First-principles data

r2SCAN, of the electrons alone, at long wavelengths gives NaLi(NO3)2 (R-3) an optical refractive index of 1.542 and a refractive index anisotropy (Δn) of 0.244.
r2SCAN, of the electrons alone, at long wavelengths predicts that Ac2MgSi3O10 (P-1) has an optical refractive index of 1.827 and a refractive index anisotropy (Δn) of 0.052.
r2SCAN, of the electrons alone predicts that LiSbTeO6 (P312) has an optical refractive index of 1.836 and a refractive index anisotropy (Δn) of 0.257.
r2SCAN, of the electrons alone, at long wavelengths predicts that La3InO6 (Cmc2_1) has an optical refractive index of 2.052 and a refractive index anisotropy (Δn) of 0.060.
HSE06, of the electrons alone, at long wavelengths gives LiBiS2 (Fd-3m) an optical refractive index of 2.906 and a refractive index anisotropy (Δn) of 0.000.
r2SCAN, of the electrons alone, at long wavelengths gives Ca2B6O11 (P2_1/c) an optical refractive index of 1.657 and a refractive index anisotropy (Δn) of 0.069.
r2SCAN, of the electrons alone, at long wavelengths gives HgVO3 (P-1) an optical refractive index of 2.373 and a refractive index anisotropy (Δn) of 0.454.
r2SCAN, of the electrons alone, at long wavelengths gives NaVMoO6 (P3) an optical refractive index of 2.082 and a refractive index anisotropy (Δn) of 0.641.
r2SCAN, of the electrons alone, at long wavelengths predicts that Na6MgCl8 Suzuki phase has an optical refractive index of 1.550 and a refractive index anisotropy (Δn) of 0.000.
r2SCAN, of the electrons alone, at long wavelengths predicts that CaZn(SeCN)4 (I-4) has an optical refractive index of 1.798 and a refractive index anisotropy (Δn) of 0.093.
PBEsol, of the electrons alone gives NaLiMg2F6 (R3) an optical refractive index of 1.413 and a refractive index anisotropy (Δn) of 0.000.
r2SCAN, of the electrons alone, at long wavelengths predicts that Na2CaMgF6 (P2_1/c) has an optical refractive index of 1.396 and a refractive index anisotropy (Δn) of 0.003.
r2SCAN, of the electrons alone, at long wavelengths gives TaBO4 (I4_1/a) an optical refractive index of 2.302 and a refractive index anisotropy (Δn) of 0.042.
r2SCAN, of the electrons alone predicts that LaCuTeSe (P3m1) has an optical refractive index of 3.015 and a refractive index anisotropy (Δn) of 0.137.
r2SCAN, of the electrons alone, at long wavelengths gives LiTaO2 (P63/mmc) an optical refractive index of 2.714 and a refractive index anisotropy (Δn) of 1.156.
r2SCAN, of the electrons alone, at long wavelengths gives NaLi3(SO4)2 (P21) an optical refractive index of 1.457 and a refractive index anisotropy (Δn) of 0.008.
r2SCAN, of the electrons alone, at long wavelengths gives beta-Li3TaO4 an optical refractive index of 1.888 and a refractive index anisotropy (Δn) of 0.108.
r2SCAN, of the electrons alone predicts that Cs2KScF6 (Fm-3m) has an optical refractive index of 1.490 and a refractive index anisotropy (Δn) of 0.000.
r2SCAN, of the electrons alone, at long wavelengths gives Y2BeO4 (Pnma) an optical refractive index of 1.875 and a refractive index anisotropy (Δn) of 0.032.
r2SCAN, of the electrons alone, at long wavelengths gives RaCO3 (R3m) an optical refractive index of 1.655 and a refractive index anisotropy (Δn) of 0.171.
r2SCAN, of the electrons alone, at long wavelengths predicts that Rb2PdSe2 (Immm) has an optical refractive index of 2.390 and a refractive index anisotropy (Δn) of 1.004.
r2SCAN, of the electrons alone, at long wavelengths predicts that Sr4Cl5F3 (Pm) has an optical refractive index of 1.675 and a refractive index anisotropy (Δn) of 0.017.
r2SCAN, of the electrons alone, at long wavelengths predicts that LiAl(CN2)2 (C2/m) has an optical refractive index of 1.853 and a refractive index anisotropy (Δn) of 0.583.
r2SCAN, of the electrons alone, at long wavelengths predicts that Zn2GeO4 (I-42m) has an optical refractive index of 1.831 and a refractive index anisotropy (Δn) of 0.014. As measured, Zn2GeO4 (hexagonal, R-3) has a refractive index of 1.769 (at 589 nm, in the basal plane).